First-principles data

We ran RPBE-D3//r²SCAN+rVV10 on SiCl4 adsorbed on Si(110), with one H on each top Si atom (coverage 0.80 per nm², intact) (remark: not checked against measurements) and found that its adsorption energy (negative if bound) is -0.30 eV.

When the reaction C5H13O2Si* + H2O → C5H14O3Si + H* at a full inhibitor layer of trimethoxy(propyl)silane (bound by Si(nPr)(OMe)3 + H* → SiC5H13O2* + CH4O; 1.6 per nm²) on a-Ta2O5 (4.7 OH/nm²) (A = 1.27 nm², P = 10 Pa) is calculated with transition-state theory on ωB97M-V//r²SCAN+rVV10 (remark: r2SCAN+rVV10 missed its lab check on layers' densities and losses; one patch of a glass that a learned potential made; other bonds change too; the slab has a lower form; with estimated vibrations), the log10 of the rate constant of the reaction from the adsorbed state in s⁻¹ (250 °C) is -11.4.

When a Pt substitutional on Al in ordered Ga0.125Al0.875N (space group #8) (ordered alloy, Wyckoff position 2a, coordinated by 4 N at an average distance of 1.90 Å) is calculated with r2SCAN, the distance from the Pt atom to its nearest neighbour, N (charge +3) is 1.94 Å, the displacement of the Pt atom from the lattice site (charge +3) is 0.08 Å, the distance from the Pt atom to its nearest neighbour, N (charge +2) is 1.99 Å, the displacement of the Pt atom from the lattice site (charge +2) is 0.10 Å, the distance from the Pt atom to its nearest neighbour, N (charge +1) is 2.03 Å and the displacement of the Pt atom from the lattice site (charge +1) is 0.06 Å.

We ran DD-PBE0 on H interstitial in amorphous InGaZnO4 (cooling rate 3 K/ps) (averaged over sites) (remark: a learned potential made the glass; not checked against measurements) and found that its lowest single-hop barrier (charge +1, the proton moves to another O) is 0.68 eV.

When the reaction Co(CH3N(CH2)CH2CH2N(CH3)CH3)* → Co* + CH3N(CH2)CH2CH2N(CH3)CH3* on Co/Si-terminated CoSi(100) is calculated with harmonic transition-state theory on r²SCAN+rVV10//rev-vdW-DF2 (remark: the same calculation in rev-vdW-DF2 missed its lab check on barriers; the energy of spin polarization is rev-vdW-DF2's; may be too high, as its change with spin is borrowed; DFT didn't follow the whole path; the slab's lower magnetic state isn't used), the log10 of the forward rate constant in s⁻¹ (200 °C) is -12.4, the log10 of the forward rate constant in s⁻¹ (300 °C) is -8.0, the log10 of the forward rate constant in s⁻¹ (400 °C) is -4.9 and the log10 of the backward rate constant in s⁻¹ (300 °C, per site at unit coverages) is 1.0.

We ran binary-encounter-Bethe (BEB) theory on Hartree-Fock orbitals with an ωB97M-V threshold on gaseous Ga(O2CH) (name: (formato)gallium) (remark: not checked against measurements) and found that its peak total electron-impact ionization cross section is 7.36 Å² and its electron energy at the peak of the ionization cross section is 90 eV.

When a surface Ni atom (bonded to 4 Si, and to Se of the adsorbate; 0.1 Å above the adsorbate-free surface's top heavy atom) beside reacted H2Se (split into Se (on Ni and Si) and 2 × H (on Si)) on bare (010) surface of NiSi (space group Pnma, b < a and b < c) (adsorbed at a surface density of 0.89 × 10¹⁴ per cm²) is calculated with r²SCAN ΔSCF on r²SCAN+rVV10 geometries (remark: its lab check passed, but had no case like this; the thin slab distorts; the surface is metastable, as it has a lower form; other products may be lower), the core-level Ni 2p3/2 binding-energy shift (relative to the substrate's own line) is -0.74 eV, the initial-state part of the Ni 2p3/2 shift (relative to the substrate's own line) is -0.68 eV and the final-state (screening) part of the Ni 2p3/2 shift (relative to the substrate's own line) is -0.06 eV.

When fcc Ir(100) with one surface Ir vacancy per cell (slab supercell with a 118 Å² surface area per side) is calculated with r2SCAN (remark: not checked against measurements), the fraction of reflected electrons that keep their in-plane wavevector is 0.69 and the fraction of electrons reflected into another band is 0.28.

We ran RPBE on an ordered alloy with gallium at a site fraction x = 1/2 on the aluminum sublattice of aluminum nitride (AlN) (space group #186) (wurtzite-type, uncharged AlGaN2 cell in space group P3m1 with full (0001) monolayers of Ga) and found that its mean lattice constant a (of the host's cell) is 3.193 Å and its mean lattice constant c (of the host's cell) is 5.177 Å.

When the surface reaction Ru(CO)5_ads → Ru(CO)4_ads + CO_ads on RuAl(100), Al termination is calculated with RPBE//rev-vdW-DF2 (remark: this method puts whole depositions too far uphill), the reaction energy (each species adsorbed separately) is -1.00 eV.

We ran HSE06 on C on N's site next to P on Si's site in β-Si3N4 (space group P63/m) (in its lowest form at each charge) (remark: not checked against measurements) and found that its relaxation volume (charge +1, Fermi level at the valence band top) is 0.9 Å³ and its relaxation volume (charge +1, Fermi level at the conduction band bottom) is 3.1 Å³.

When monoclinic (P21/c) HfO2 with Ti on 6.25% of the cation sites (clamped to the polar phase's (111) plane at -3% biaxial strain, in its own lowest orientation, one quasi-random Hf30Ti2O64 cell) is calculated with PBEsol (remark: not checked against measurements; the monoclinic phase is strongly distorted), the shortest edge of the pseudocubic cell is 4.997 Å, the middle edge of the pseudocubic cell is 5.112 Å and the longest edge of the pseudocubic cell is 5.317 Å.